Simulation summary

1. orthorhombic lanthanum indate (100) [Pnma]: band alignment in G0W0 (on r²SCAN's bands) (remark: about 0.4 eV more on a face of like energy) margin for making hydrogen at pH 7 by G0W0 1.60 eV
2. In2TiO5 (indium titanate) [Pnma], (101) surface: band alignment in G0W0 (on r²SCAN's bands) margin for making hydrogen at pH 7 by G0W0 -0.13 eV, margin for making oxygen at pH 7 by G0W0 2.76 eV, limiting margin for splitting neutral water by G0W0 at the most stable face -0.13 eV